DFT results

| Compound | Symmetry | Theory | Antimony 5s occupation number per atom | Sb 5s-band center vs. VBM (occupied states) [eV] | Antimony 5p occupation number per atom | Tellurium 5s occupation number per atom | Te 5s-band center vs. VBM (occupied states) [eV] | Tellurium 5p occupation number per atom |
|---|---|---|---|---|---|---|---|---|
| MgSb2Te4 | R-3m, rhombohedral | r²SCAN+rVV10 | 1.9 | -9.10 | 2.7 | 1.9 | -11.32 | 4.5 |